Formula & System & Method & S-H distance (breaking bond) [Å] & S-H Mayer bond order (breaking bond) & Rh-S distance (forming bond) [Å] & Rh-S Mayer bond order (forming bond) & Rh-H distance (forming bond) [Å] & Rh-H Mayer bond order (forming bond) \\
\hline
transition state of the gas-phase oxidative addition Rh(Me-amd)(CO)2 + H2S → RhH(Me-amd)(SH)(CO)2 & singlet path; Me-amd: N,N'-dimethylacetamidinate & ωB97X-D3(BJ) & 1.65 & 0.46 & 2.43 & 0.69 & 1.65 & 0.51 \\